Simulation summary

| compound | space group | functional | remark | result | observed |
|---|---|---|---|---|---|
| MgNi5Al4 | P4/mmm | DFT-r2SCAN | - | unscreened Drude plasma frequency ħω_p 6.34 eV; minimum unscreened plasma energy over polarizations 5.76 eV; lowest plasmon frequency 17.60 eV; plasmonic quality factor −ε1/ε2 at 633 nm 0.15; solar absorptance αs (opaque) 37 %; T_vis of a 10 nm film 41 % | - |
| Rb2TbHoTe4 | P2/m | DFT-HSE06 | 4f levels left out | calculated Eg 1.9 eV | - |
| NiCu3Ga | Cmcm | DFT-r2SCAN | - | modulus of the gallium nuclear quadrupole coupling e²Qq/h 5.23 MHz; highest-frequency Ga NQR line 2.72 MHz | - |
| CuH4P2O6 | P21/c | DFT-r2SCAN | - | Néel transition temperature 8.9 K; mean-field ordering temperature 13 K; Weiss constant θ 5.2 K; bandwidth of spin-wave excitations 9.4 meV; speed of the fastest magnons 2.2 km/s; magnon velocity (minimum) 0.95 km/s | - |
| MgCoRu2C | P4/mmm | DFT-r2SCAN | - | unscreened Drude plasma frequency ħω_p 3.28 eV; minimum unscreened plasma energy over polarizations 2.63 eV; lowest plasmon frequency 16.25 eV; solar absorptance αs (opaque) 43 %; T_vis of a 10 nm film 22 %; bandwidth of hyperbolic dispersion 0.00 eV | - |
| Hg2AsBr | Pmma | r2SCAN+rVV10 | - | NN Hg–As separation 2.51 Å; NN Hg–Br separation 2.75 Å | - |
| RbAuTe4 | C2/c | r2SCAN+rVV10 | - | NN Au–Te separation 2.65 Å; NN Rb–Te separation 3.64 Å | - |
| LiTi2(PO4)3 | R-3c | DFT-r2SCAN | - | electron occupation of the 3d subshell per titanium atom 1.9; band center ε_3d − E_VBM of occupied Ti states -4.11 eV; electron occupation of the 3p subshell per phosphorus atom 1.0; band center ε_3p − E_VBM of occupied P states -5.36 eV; electron occupation of the 2p subshell per oxygen atom 5.0; band center ε_2p − E_VBM of occupied O states -3.05 eV | - |
| ScPd8In2 | C2/m | DFT-r2SCAN | - | resistivity–mean free path product along the worst axis 18.7 ×10⁻¹⁶ Ω m² | - |
| Co8Al | I4/mmm | DFT-r2SCAN | metallic, and in good metals electrons carry most of the heat | Wiedemann–Franz estimate of the electron thermal conductivity in PBEsol at 300 K 170 W/mK; B/G 2.13; longitudinal acoustic velocity 6.21 km/s; S-wave velocity VS 3.34 km/s; average speed of sound 3.72 km/s; ΘD 497 K; minimum lattice thermal conductivity κ_min 1.4 W/mK | - |
| La2Ag | I4/mcm | DFT-r2SCAN | - | electron occupation of the 5d subshell per lanthanum atom 2.3; normalized first moment of the occupied La 5d projected density of states about EF -0.94 eV; electron occupation of the 4f subshell per lanthanum atom 0.1; normalized first moment of the occupied La 4f projected density of states about EF -0.83 eV; electron occupation of the 4d subshell per silver atom 9.7; normalized first moment of the occupied Ag 4d projected density of states about EF -5.19 eV | - |
| Ra4AmO5 | I4 | DFT-r2SCAN | - | EFG tensor eigenvalue Vzz for Ra -16.3 ×10²¹ V/m²; (Vxx − Vyy)/Vzz at the Ra site 0.55 | - |
| Zr2RhGe2 | P4/mbm | DFT-r2SCAN | - | CIELAB lightness L* 75; a* (CIELAB colour) 0.00; CIE 1976 b* coordinate 0.00; C*ab 1 | - |
| BaAg2SeS | I4cm | r2SCAN+rVV10 shifted to the HSE06 gap | - | no(589 nm) 2.78; c-axis refractive index at 589 nm 2.65 | - |
| CsRbSiTe2S | C2/m | r2SCAN+rVV10 | - | Bader volume averaged over Cs sites 39.9 Å³; Bader volume averaged over Rb sites 32.4 Å³; Bader volume averaged over Si sites 11.7 Å³; Bader volume averaged over Te sites 56.5 Å³; Bader volume averaged over S sites 37.4 Å³ | - |
| Pr4Si2O7Se3 | I4_1/amd | DFT-r2SCAN | - | splitting of the top two valence bands 0.10 eV | - |
| CsIrV2O8 | P-3 | DFT-r2SCAN | - | Ir spin moment magnitude (with SOC) 0.66 Bohr magnetons; total spin magnetic moment with spin-orbit coupling 1.71 μB per formula unit | - |
| YMg4Pt | Pmma | DFT-r2SCAN | - | mean Bader effective charge QB of Y 1.35 e; mean Bader effective charge QB of Mg 0.84 e; mean Bader effective charge QB of Pt -4.52 e | - |
| C16H14N4O4 | P-1 | DFT-HSE06 | - | calculated Eg (direct) 2.13 eV; calculated SOC-corrected band gap 2.09 eV | - |
| Na2MnAlS4 | I-4 | DFT-r2SCAN | - | magnetization M 0.0 μB per atom | - |
| LaMnPdSi2 | I-4m2 | DFT-r2SCAN | - | mean Mn spin magnetic moment including the spin polarization it induces 4.04 Bohr magnetons | - |
| Cr2O3 | R-3 | r2SCAN+U shifted to the HSE06 gap | - | refractive index n (λ → ∞) 2.18; electronic dielectric constant 4.76; refractive index at a wavelength of 589 nm 2.24; optical birefringence (λ → ∞) 0.031; Δn(589 nm) 0.033; Abbe no. 26 | Cr2O3 (R-3c): refractive index 2.5 (at 671 nm), electronic permittivity 6.5 (from n squared) |
| Er2Ti2O7 pyrochlore | - | DFT-r2SCAN | - | electron band mass 1.40 m_0 | - |
| Mg6IrCu5 | Cmmm | DFT-r2SCAN | - | bandwidth of hyperbolic dispersion 0.00 eV; average interband ε₂ between 800 and 2500 nm 42 | - |